Task: estimate the DFT (r2SCAN) result for monoclinic FeV3As4 [Pm, No. 6].
Answer: volume 16 Å³ per atom